1. Sr3Ge2 (P4/mbm, No. 127): DFT-r2SCAN heat of formation -0.6 eV atom⁻¹
2. LiPd3Ga (Cmcm, No. 63): DFT-r2SCAN heat of formation -0.6 eV atom⁻¹
3. Pb2(BO3)F (P6_3/m, No. 176): DFT-r2SCAN heat of formation -2.1 eV atom⁻¹
4. LaCuAuGa2 (Imm2, No. 44): DFT-r2SCAN heat of formation -0.6 eV atom⁻¹
5. TaMo7 (P4/mmm, No. 123): DFT-r2SCAN heat of formation -0.1 eV atom⁻¹
6. Ba2MnPuS5 (Cmc2_1, No. 36): r²SCAN+rVV10 heat of formation -2.0 eV atom⁻¹
7. Sc3Ni3In (Cmcm, No. 63): DFT-r2SCAN heat of formation -0.5 eV atom⁻¹
8. C6H4Cl2MnN2 (P2_1/c, No. 14): r²SCAN+rVV10 heat of formation -0.3 eV atom⁻¹